DFT results

Task: estimate the PBEsol+D3(BJ) result for Ga1 In2 P3 [#156] (remark: doubtful: it includes the strain energy of another functional's geometry).
Answer: formation energy -0.18 eV per atom

Q: What does SevenNet-0 (machine-learned potential) give for In2TeS [Ima2] (remark: doubtful: it relaxed to a cell whose proportions differ from the given one's by over 8%)?
A: The formation energy is -0.38 eV per atom.

Task: estimate the r²SCAN result for N5 Nb1 Zr4 [#166].
Answer: formation energy -1.82 eV per atom

Q: What does MACE-MPA-0 (machine-learned potential) give for Al2 C4 Nb3 Ti3 [#156]?
A: The formation energy is -0.71 eV per atom.